BaPd<sub>3</sub>Al<sub>2</sub> intermetallic (P6/mmm, hexagonal) by DFT-r2SCAN -> shear modulus 42.1 GPa, Young's modulus 111 GPa, Poisson ratio 0.31, density 7.32 g/cm³, hydrostatic bulk modulus 96.7 GPa, universal anisotropy index 0.06
Cs<sub>5</sub>S<sub>2</sub>F (C2/c, monoclinic) by r2SCAN+rVV10 -> shear modulus 6.7 GPa, Young's modulus 17.7 GPa, Poisson ratio 0.33, density 4.24 g/cm³, hydrostatic bulk modulus 15.3 GPa, universal anisotropy index 2.0
strontium palladium silicide SrPd<sub>5</sub>Si<sub>2</sub> (Immm, orthorhombic) by DFT-r2SCAN -> shear modulus 48.3 GPa, Young's modulus 127 GPa, Poisson ratio 0.32, density 8.15 g/cm³, hydrostatic bulk modulus 113 GPa, universal anisotropy index 0.51
Zr<sub>3</sub>Zn<sub>2</sub>In intermetallic (P4/mmm, tetragonal) by DFT-r2SCAN -> shear modulus 38.9 GPa, Young's modulus 104 GPa, Poisson ratio 0.34, density 7.36 g/cm³, hydrostatic bulk modulus 106 GPa, universal anisotropy index 3.4
WCo<sub>7</sub> intermetallic (Fm-3m, cubic) by DFT-r2SCAN -> shear modulus 88.2 GPa, Young's modulus 235 GPa, Poisson ratio 0.33, density 11.1 g/cm³, hydrostatic bulk modulus 237 GPa, universal anisotropy index 3.1
BaAgAu4In2 (R-3m) by DFT-r2SCAN -> shear modulus 12.0 GPa, Young's modulus 34.0 GPa, Poisson ratio 0.41, density 11.3 g/cm³, hydrostatic bulk modulus 64.7 GPa, universal anisotropy index 14
Sn4SI6 (C2/m) by r2SCAN+rVV10 -> shear modulus 10.1 GPa, Young's modulus 25.9 GPa, Poisson ratio 0.29, density 5.34 g/cm³, hydrostatic bulk modulus 20.1 GPa, universal anisotropy index 0.50; vs measured: Sn4SI6 (monoclinic): density 5.366 g/cm³ (X-ray density)
Cu<sub>5</sub>Ag intermetallic (P4/mmm, tetragonal) by DFT-r2SCAN -> shear modulus 44.2 GPa, Young's modulus 121 GPa, Poisson ratio 0.36, density 9.46 g/cm³, hydrostatic bulk modulus 148 GPa, universal anisotropy index 3.0
Sc2InTe4 (Cmcm) by r2SCAN+rVV10 -> shear modulus 22.3 GPa, Young's modulus 57.9 GPa, Poisson ratio 0.30, density 5.79 g/cm³, hydrostatic bulk modulus 48.2 GPa, universal anisotropy index 1.2
Ru2NbGe (I4/mmm) by DFT-r2SCAN -> shear modulus 82.9 GPa, Young's modulus 224 GPa, Poisson ratio 0.35, density 10.4 g/cm³, hydrostatic bulk modulus 250 GPa, universal anisotropy index 0.82
Zr<sub>3</sub>Ga<sub>7</sub> intermetallic (C2/m, monoclinic) by DFT-r2SCAN -> shear modulus 62.0 GPa, Young's modulus 156 GPa, Poisson ratio 0.26, density 7.24 g/cm³, hydrostatic bulk modulus 106 GPa, universal anisotropy index 0.24
SrScSn (P4/nmm) by DFT-r2SCAN -> shear modulus 28.6 GPa, Young's modulus 69.8 GPa, Poisson ratio 0.22, density 4.42 g/cm³, hydrostatic bulk modulus 41.6 GPa, universal anisotropy index 0.06
Mn<sub>7</sub>(HPO<sub>4</sub>)<sub>4</sub>(PO<sub>4</sub>)<sub>2</sub> (P-1, triclinic) by r2SCAN+U -> shear modulus 40.7 GPa, Young's modulus 107 GPa, Poisson ratio 0.32, density 3.51 g/cm³, hydrostatic bulk modulus 95.0 GPa, universal anisotropy index 0.32
LaNi<sub>2</sub>Al intermetallic (Pmmn, orthorhombic) by DFT-r2SCAN -> shear modulus 22.0 GPa, Young's modulus 60.7 GPa, Poisson ratio 0.38, density 6.36 g/cm³, hydrostatic bulk modulus 83.0 GPa, universal anisotropy index 7.6
V<sub>2</sub>MnIr<sub>2</sub>CuGa<sub>2</sub> (P-4m2, tetragonal) by DFT-r2SCAN -> shear modulus 36.4 GPa, Young's modulus 103 GPa, Poisson ratio 0.41, density 11.5 g/cm³, hydrostatic bulk modulus 201 GPa, universal anisotropy index 35
BiMoO4F (C2/m) by DFT-r2SCAN -> shear modulus 12.3 GPa, Young's modulus 33.9 GPa, Poisson ratio 0.38, density 5.21 g/cm³, hydrostatic bulk modulus 41.3 GPa, universal anisotropy index 38
MnFeAl<sub>4</sub> intermetallic (P4/mmm, tetragonal) by DFT-r2SCAN -> shear modulus 90.2 GPa, Young's modulus 215 GPa, Poisson ratio 0.19, density 4.54 g/cm³, hydrostatic bulk modulus 116 GPa, universal anisotropy index 2.0
rhombohedral La<sub>2</sub>Ni<sub>7</sub> by DFT-r2SCAN -> shear modulus 47.5 GPa, Young's modulus 127 GPa, Poisson ratio 0.34, density 8.66 g/cm³, hydrostatic bulk modulus 131 GPa, universal anisotropy index 0.21; vs measured: La2Ni7 (Ce2Ni7 type, P63/mmc): density 8.345 g/cm³ (single crystal, 293 K, X-ray density, single-crystal X-ray diffraction)
Ca<sub>3</sub>Fe<sub>2</sub>Si<sub>4</sub>O<sub>14</sub> (C2/c, monoclinic) by r2SCAN+U -> shear modulus 42.9 GPa, Young's modulus 113 GPa, Poisson ratio 0.32, density 3.48 g/cm³, hydrostatic bulk modulus 101 GPa, universal anisotropy index 2.4
barium indium nitride Ba<sub>3</sub>InN (C2/m, monoclinic) by r2SCAN+rVV10 -> shear modulus 8.1 GPa, Young's modulus 21.5 GPa, Poisson ratio 0.33, density 5.10 g/cm³, hydrostatic bulk modulus 20.8 GPa, universal anisotropy index 4.5
C<sub>18</sub>H<sub>14</sub>N<sub>2</sub>O<sub>4</sub>Zn (C2/c, monoclinic) by r2SCAN+rVV10 -> shear modulus 4.0 GPa, Young's modulus 10.4 GPa, Poisson ratio 0.28, density 1.59 g/cm³, hydrostatic bulk modulus 4.9 GPa, universal anisotropy index 3.7
TaCo4Al5 (P4/mmm) by DFT-r2SCAN -> shear modulus 117 GPa, Young's modulus 288 GPa, Poisson ratio 0.23, density 7.40 g/cm³, hydrostatic bulk modulus 177 GPa, universal anisotropy index 0.39
Cr<sub>2</sub>Pt<sub>9</sub>Ga intermetallic (P4/mmm, tetragonal) by DFT-r2SCAN -> shear modulus 85.1 GPa, Young's modulus 228 GPa, Poisson ratio 0.34, density 18 g/cm³, hydrostatic bulk modulus 238 GPa, universal anisotropy index 0.15
strontium titanium vanadium oxide SrTiV<sub>2</sub>O<sub>8</sub> (P-3m1, trigonal) by DFT-r2SCAN -> shear modulus 34.7 GPa, Young's modulus 91.3 GPa, Poisson ratio 0.32, density 3.47 g/cm³, hydrostatic bulk modulus 80.2 GPa, universal anisotropy index 0.91